Calculated properties

1. YCu4Hg (space group F-43m, No. 216): r2SCAN meta-GGA density ρ 9.88 g/cm³, signed distance to the hull of all other phases (positive above) -25 meV/atom, E_coh 3.61 eV/atom, Fermi-level density of states 0.44 per eV per atom
2. Ti2NiSb6 (space group I4/m, No. 87): r2SCAN meta-GGA density ρ 7.71 g/cm³, E_coh 3.43 eV/atom, Fermi-level density of states 0.59 per eV per atom
3. Ca5La4C (space group R3m): DFT (PBE) density ρ 3.50 g/cm³, signed distance to the hull of all other phases (positive above) 21 meV/atom, E_coh 3.45 eV/atom, Fermi-level density of states 1.19 per eV per atom
4. CaReN3 (space group R3c, No. 161): r2SCAN meta-GGA density ρ 7.33 g/cm³, E_coh 5.40 eV/atom
5. Ge2Si7Cl (space group R-3m, No. 166): r2SCAN+rVV10 density ρ 2.92 g/cm³, signed distance to the hull of all other phases (positive above) 23 meV/atom, E_coh 4.48 eV/atom
6. GaAl2CrO6 (space group R3, No. 146): r2SCAN+U density ρ 4.97 g/cm³, signed distance to the hull of all other phases (positive above) 13 meV/atom
7. KFeSb (space group P4/nmm): r2SCAN+rVV10 density ρ 4.46 g/cm³, signed distance to the hull of all other phases (positive above) 171 meV/atom, E_coh 3.09 eV/atom
8. KCdAs (space group P4/nmm, No. 129): r2SCAN+rVV10 density ρ 4.65 g/cm³, signed distance to the hull of all other phases (positive above) -116 meV/atom, E_coh 2.33 eV/atom
9. Eu2NiO4 (space group I4/mmm, No. 139): r2SCAN+rVV10 density ρ 8.34 g/cm³, signed distance to the hull of all other phases (positive above) -6 meV/atom, E_coh 5.66 eV/atom, Fermi-level density of states 1.03 per eV per atom
10. KAuO (space group I4/mmm, No. 139): r2SCAN meta-GGA density ρ 6.44 g/cm³, signed distance to the hull of all other phases (positive above) -67 meV/atom, E_coh 3.33 eV/atom
11. Ba3Ta3O6(BO3)2 (space group P-62m, No. 189): r2SCAN meta-GGA density ρ 7.09 g/cm³, signed distance to the hull of all other phases (positive above) 142 meV/atom, E_coh 6.77 eV/atom, Fermi-level density of states 0.30 per eV per atom
12. K2Mo3S13 (space group Cm, No. 8): r2SCAN meta-GGA density ρ 2.76 g/cm³, signed distance to the hull of all other phases (positive above) 70 meV/atom, E_coh 3.85 eV/atom
13. Ca5Ni9Si4 (space group R-3m, No. 166): r2SCAN meta-GGA density ρ 5.19 g/cm³, signed distance to the hull of all other phases (positive above) 40 meV/atom, E_coh 4.40 eV/atom, Fermi-level density of states 0.33 per eV per atom
14. Sc2IrC2 (space group I4/mmm, No. 139): r2SCAN meta-GGA density ρ 7.58 g/cm³, signed distance to the hull of all other phases (positive above) 223 meV/atom, E_coh 6.58 eV/atom, Fermi-level density of states 0.55 per eV per atom
15. LiFeCl4 (space group P-42c): r2SCAN+rVV10 density ρ 2.27 g/cm³, signed distance to the hull of all other phases (positive above) 17 meV/atom, E_coh 3.43 eV/atom
16. Li2Fe3Ni9Si4P3 (space group P-6, No. 174): r2SCAN meta-GGA density ρ 6.14 g/cm³, E_coh 4.70 eV/atom, Fermi-level density of states 0.351 per eV per atom
17. RbKAu2Te2 (space group Pmma): r2SCAN meta-GGA density ρ 6.00 g/cm³, signed distance to the hull of all other phases (positive above) 1 meV/atom, E_coh 2.94 eV/atom
18. Cs2TlSrBr5 (space group P2_1, No. 4): r2SCAN meta-GGA density ρ 4.05 g/cm³, signed distance to the hull of all other phases (positive above) 47 meV/atom, E_coh 3.22 eV/atom
19. ordered LiMg0.5Zn0.5 (space group F-43m, No. 216): DFT (PBE) density ρ 2.46 g/cm³, signed distance to the hull of all other phases (positive above) 9 meV/atom, E_coh 1.59 eV/atom, Fermi-level density of states 0.37 per eV per atom
20. Li2Ga2O(BO3)2 (space group Ama2, No. 40): r2SCAN meta-GGA density ρ 3.08 g/cm³, signed distance to the hull of all other phases (positive above) 40 meV/atom, E_coh 5.51 eV/atom
21. Fe3V3Mo2O18 (space group P3, No. 143): r2SCAN+U density ρ 2.79 g/cm³, signed distance to the hull of all other phases (positive above) 27 meV/atom
22. Ba4Cd3O4S3 (space group P6_3mc, No. 186): r2SCAN meta-GGA density ρ 5.12 g/cm³, signed distance to the hull of all other phases (positive above) 16 meV/atom, E_coh 4.26 eV/atom
23. ordered Au2Se0.5S0.5 (space group P-43m, No. 215): r2SCAN+D4 density ρ 9.55 g/cm³, signed distance to the hull of all other phases (positive above) 65 meV/atom
24. LaMnNi4 (space group P6_3/mmc, No. 194): r2SCAN meta-GGA density ρ 8.09 g/cm³, E_coh 4.53 eV/atom, Fermi-level density of states 0.659 per eV per atom